Calculated properties

| compound | system | method | remark | result |
|---|---|---|---|---|
| Ge(111), with one H on each top Ge atom | etch step (*Ge)Ge(OH)3 + H2O(g) → *GeH + Ge(OH)4(g) (H2O breaking the last Ge-Ge back bond; once the site has reacted with 2 H2O), 1.25 nm² cell | transition-state theory on r2SCAN+rVV10 | this method missed its lab check on barriers | log₁₀[r(1 Torr, 25 °C)/s⁻¹] for reaction from the gas phase (r per free site) -17.7; log₁₀[r(1 Torr, 250 °C)/s⁻¹] for reaction from the gas phase (r per free site) -9.4; log₁₀[r(1 Torr, 600 °C)/s⁻¹] for reaction from the gas phase (r per free site) -4.9; log10 k (k in s⁻¹, reaction from the adsorbed state, 25 °C) -14.8; log10 k (k in s⁻¹, reaction from the adsorbed state, 250 °C) -3.4; log10 k (k in s⁻¹, reaction from the adsorbed state, 600 °C) 2.7 |
| α-cristobalite SiO2(101) surface with 4.9 single silanol groups/nm² | reaction O-SiHCl2* + N2O → O-SiCl2(OH)* + N2 (oxidant's insertion; following O-H* + SiHCl3 → O-SiHCl2* + HCl; the grafted Si is bonded to one O of the surface), 1.63 nm² cell | transition-state theory on HSE06-D3(BJ)//r2SCAN+rVV10 with a CCSD(T) cluster correction | not checked against measurements | log10 of the pseudo-first-order rate constant (s⁻¹) for reaction of a free site with the gas at 1 Torr and 100 °C -21.4; log10 of the pseudo-first-order rate constant (s⁻¹) for reaction of a free site with the gas at 1 Torr and 200 °C -16.2; log10 of the pseudo-first-order rate constant (s⁻¹) for reaction of a free site with the gas at 1 Torr and 300 °C -12.7; log10 of the pseudo-first-order rate constant (s⁻¹) for reaction of a free site with the gas at 1 Torr and 400 °C -10.3; base-10 logarithm of the forward reaction rate constant (s⁻¹) from the adsorbed complex at 100 °C -14.9; base-10 logarithm of the forward reaction rate constant (s⁻¹) from the adsorbed complex at 200 °C -9.1 |
| Si(111), with one H on each top Si atom | etch step (*Si)3Si(OCH3) + HF(g) → (*Si)2SiF(OCH3) + *SiH (HF breaking the Si-Si back bond), 1.15 nm² cell | transition-state theory on RPBE//r2SCAN+rVV10 | r2SCAN+rVV10 missed its lab check on barriers | log₁₀[r(1 Torr, 25 °C)/s⁻¹] for reaction from the gas phase (r per free site) -26.5; log₁₀[r(1 Torr, 250 °C)/s⁻¹] for reaction from the gas phase (r per free site) -13.9; log₁₀[r(1 Torr, 600 °C)/s⁻¹] for reaction from the gas phase (r per free site) -7.1; log10 k (k in s⁻¹, reaction from the adsorbed state, 25 °C) -19.1 |
| clean α-Al2O3(0001) surface | etch step PF3(g) → F (on 1 Al) + PF2 (on 1 Al and 1 O), with the surface's Al-O parted (PF3 breaking its P-F bond), 1.37 nm² cell | transition-state theory on HSE06-D3(BJ)//r2SCAN+rVV10 | not checked against measurements | log₁₀[r(1 Torr, 250 °C)/s⁻¹] for reaction from the gas phase (r per free site) 3.5; log₁₀[r(1 Torr, 600 °C)/s⁻¹] for reaction from the gas phase (r per free site) 2.5; log10 k (k in s⁻¹, reaction from the adsorbed state, 25 °C) 4.8; log10 k (k in s⁻¹, reaction from the adsorbed state, 250 °C) 7.8; log10 k (k in s⁻¹, reaction from the adsorbed state, 600 °C) 9.4 |